DFT-HSE06 run on I-42d MgSiAs2(110) on I-42d AgGaSe2(110) (remark: not checked against measurements) finished: hole barrier from the film into the substrate = 0.24 eV, electron barrier from the substrate into the film = 0.59 eV
r2SCAN with HSE06 band edges run on WB on AlGaAs2(110) (remark: this method failed its lab check) finished: electron barrier height = 0.58 eV, hole barrier height = 1.16 eV
r2SCAN with HSE06 band edges run on Pt3Ga on AlGaN2(000-1) (remark: this method failed its lab check) finished: electron barrier height = 2.49 eV, hole barrier height = 1.69 eV
DFT-r2SCAN run on interfacial arsenic impurity on silicon lattice sites, TiN(001) on Si(001), 0.67×10¹⁴ cm⁻² (remark: an idealized interface; this method failed its lab check) finished: dopant-induced shift of the electron Schottky barrier = -0.12 eV
r2SCAN+rVV10 run on Pnma antimony trisulfide (101) covered by P63/mmc vanadium aluminum carbide (0001) finished: shortest interatomic distance across the interface = 2.24 Å, interfacial dipole energy = -0.64 eV
r2SCAN+rVV10 with HSE06 band edges run on P6/mmm yttrium disilicide (10-11)/P-62m calcium monophosphide (10-10) Schottky contact (remark: this method failed a lab check: a barrier's change between two metals on one substrate) finished: electron barrier height = 0.33 eV, hole barrier height = 0.70 eV
r2SCAN with HSE06 band edges run on aluminum nitride (0001) with a ZrRu overlayer (remark: this method failed its lab check) finished: electron barrier height = 2.50 eV, hole barrier height = 3.10 eV
r2SCAN+rVV10 with HSE06 band edges run on Fm-3m holmium nitride (100)/P-3m1 zirconium diselenide (0001) heterojunction (remark: 4f levels left out) finished: hole barrier from the film into the substrate = 0.69 eV, electron barrier from the substrate into the film = 0.68 eV
r2SCAN with HSE06 band edges run on β-Ga2O3 (010) with a titanium overlayer (remark: this method failed its lab check) finished: electron barrier height = -0.01 eV, hole barrier height = 4.19 eV
DFT-r2SCAN run on β-Ga2O3 (001) with an osmium dioxide overlayer finished: interface energy per unit area = 1.44 J/m^2
r2SCAN+rVV10 run on Pca21 hafnium oxide (110) covered by F-43m aluminum arsenide (110) finished: work of separation per unit area = 1.34 J/m^2, shortest interatomic distance across the interface = 1.78 Å, interfacial dipole energy = 2.07 eV
r2SCAN+rVV10 with dielectric-dependent hybrid r2SCAN band edges run on P-4m2 AlInP2 (112) [zincblende (110)]/P-4m2 InGaP2 (112) [zincblende (110)] heterojunction, fit 2 (remark: not checked against measurements) finished: hole barrier from the film into the substrate = -0.30 eV, electron barrier from the substrate into the film = 0.17 eV